First-principles data

r2SCAN+U run on MgVO2 (magnesium vanadium oxide) (R-3m, No. 166), at a temperature of 300 K finished: median phonon mean free path for heat conduction = 37 nm, median velocity of the phonons responsible for heat conduction = 4.5 km s⁻¹, median phonon lifetime (heat-carrying modes) = 7.7 ps
r2SCAN+rVV10 run on SnGeSe2 (Pmn21), at 300 K finished: median phonon mean free path for heat conduction = 15 nm, median velocity of the phonons responsible for heat conduction = 1.5 km s⁻¹, median phonon lifetime (heat-carrying modes) = 10 ps
r2SCAN run on La3Sc5O12 (Ia-3d), at 600 K finished: median phonon mean free path for heat conduction = 42 nm, median velocity of the phonons responsible for heat conduction = 3.3 km s⁻¹, median phonon lifetime (heat-carrying modes) = 9.2 ps
r2SCAN+U run on CuCo2As2O8 (P-1, No. 2), at a temperature of 300 K finished: median phonon mean free path for heat conduction = 42 nm, median velocity of the phonons responsible for heat conduction = 2.7 km s⁻¹, median phonon lifetime (heat-carrying modes) = 12 ps
r2SCAN+rVV10 run on MnIn2Se2S2 (C2), at 600 K finished: median phonon mean free path for heat conduction = 36 nm, median velocity of the phonons responsible for heat conduction = 1.9 km s⁻¹, median phonon lifetime (heat-carrying modes) = 16 ps
r2SCAN run on Ba3MgPtO6 (barium magnesium platinum oxide) (R-3c, No. 167), at a temperature of 300 K finished: median phonon mean free path for heat conduction = 34 nm, median velocity of the phonons responsible for heat conduction = 2.6 km s⁻¹, median phonon lifetime (heat-carrying modes) = 12 ps
r2SCAN+U run on gamma-sodium ferrite, at a temperature of 300 K finished: median phonon mean free path for heat conduction = 29 nm, median velocity of the phonons responsible for heat conduction = 3.0 km s⁻¹, median phonon lifetime (heat-carrying modes) = 7.4 ps
r2SCAN run on C15 NbCr2 (Fd-3m), at 600 K finished: median phonon mean free path for heat conduction = 22 nm, median velocity of the phonons responsible for heat conduction = 2.8 km s⁻¹, median phonon lifetime (heat-carrying modes) = 8.6 ps
r2SCAN run on Zn2SnS4 (zinc tin sulfide) (I-42m, No. 121), at a temperature of 300 K finished: median phonon mean free path for heat conduction = 150 nm, median velocity of the phonons responsible for heat conduction = 2.4 km s⁻¹, median phonon lifetime (heat-carrying modes) = 58 ps
r2SCAN run on calcium pyroniobate (C2/m, No. 12), at a temperature of 600 K finished: median phonon mean free path for heat conduction = 12 nm, median velocity of the phonons responsible for heat conduction = 3.1 km s⁻¹, median phonon lifetime (heat-carrying modes) = 3.6 ps
r2SCAN run on rubidium hexatitanate (C2/m, No. 12), at a temperature of 600 K finished: median phonon mean free path for heat conduction = 7.2 nm, median velocity of the phonons responsible for heat conduction = 3.2 km s⁻¹, median phonon lifetime (heat-carrying modes) = 2.5 ps
r2SCAN run on ScAsO3 (R3m, No. 160), at a temperature of 600 K finished: median phonon mean free path for heat conduction = 36 nm, median velocity of the phonons responsible for heat conduction = 2.9 km s⁻¹, median phonon lifetime (heat-carrying modes) = 12 ps
r2SCAN+rVV10 run on BaSr2CaSe4 (barium strontium calcium selenide) (P2/m, No. 10), at a temperature of 300 K finished: median phonon mean free path for heat conduction = 31 nm, median velocity of the phonons responsible for heat conduction = 2.1 km s⁻¹, median phonon lifetime (heat-carrying modes) = 15 ps
r2SCAN run on Rb2SnSi3O9 (P63/m), at 300 K finished: median phonon mean free path for heat conduction = 28 nm, median velocity of the phonons responsible for heat conduction = 3.0 km s⁻¹, median phonon lifetime (heat-carrying modes) = 7.9 ps
r2SCAN+rVV10 run on Cs2AgNbSe4 (cesium silver niobium selenide) (Fddd, No. 70), at a temperature of 300 K finished: median phonon mean free path for heat conduction = 9.2 nm, median velocity of the phonons responsible for heat conduction = 1.3 km s⁻¹, median phonon lifetime (heat-carrying modes) = 7.8 ps
r2SCAN run on CuRhGeS4 (Imma), at 300 K finished: median phonon mean free path for heat conduction = 140 nm, median velocity of the phonons responsible for heat conduction = 3.2 km s⁻¹, median phonon lifetime (heat-carrying modes) = 38 ps
r2SCAN run on CdCu2SiTeS3 (Cm, No. 8), at a temperature of 300 K finished: median phonon mean free path for heat conduction = 150 nm, median velocity of the phonons responsible for heat conduction = 2.3 km s⁻¹, median phonon lifetime (heat-carrying modes) = 48 ps
r2SCAN+rVV10 run on AlSiS (R-3m, No. 166), at a temperature of 600 K finished: median phonon mean free path for heat conduction = 34 nm, median velocity of the phonons responsible for heat conduction = 3.3 km s⁻¹, median phonon lifetime (heat-carrying modes) = 9.4 ps
r2SCAN run on Y2O2(O2) (C2/m), at 600 K finished: median phonon mean free path for heat conduction = 17 nm, median velocity of the phonons responsible for heat conduction = 3.7 km s⁻¹, median phonon lifetime (heat-carrying modes) = 4.2 ps
r2SCAN run on intermetallic TiFeAl2 (F-43m, No. 216), at a temperature of 300 K finished: median phonon mean free path for heat conduction = 21 nm, median velocity of the phonons responsible for heat conduction = 4.0 km s⁻¹, median phonon lifetime (heat-carrying modes) = 5.3 ps
r2SCAN run on GeSiS4 (I-4, No. 82), at a temperature of 300 K finished: median phonon mean free path for heat conduction = 51 nm, median velocity of the phonons responsible for heat conduction = 2.5 km s⁻¹, median phonon lifetime (heat-carrying modes) = 18 ps
r2SCAN+U run on ZnMn2O6 (P-31m), at 300 K finished: median phonon mean free path for heat conduction = 19 nm, median velocity of the phonons responsible for heat conduction = 3.5 km s⁻¹, median phonon lifetime (heat-carrying modes) = 5.3 ps
r2SCAN+rVV10 run on Mo2TeSe3 (P3m1, No. 156), at a temperature of 300 K finished: median phonon mean free path for heat conduction = 110 nm, median velocity of the phonons responsible for heat conduction = 2.6 km s⁻¹, median phonon lifetime (heat-carrying modes) = 33 ps
r2SCAN run on SnZn2GeAs4 (I-4, No. 82), at a temperature of 300 K finished: median phonon mean free path for heat conduction = 230 nm, median velocity of the phonons responsible for heat conduction = 2.4 km s⁻¹, median phonon lifetime (heat-carrying modes) = 80 ps